Simulation summary

Ba2CaCuMn2F14 in C2/c / r2SCAN+U / formation energy: -3.35 eV per atom
Ti2Ni9Ga in P4/mmm, #123 / r²SCAN / formation energy: -0.41 eV per atom